First-principles data

zinc-blende GaAs (F-43m), Be on Ga's site next to S on As's site, charge 0, C3v symmetry | r²SCAN | defect bond length d_Be-S from a single-k-point calculation in the 64-site supercell: 2.297 Å | total spin magnetic moment: 0 μB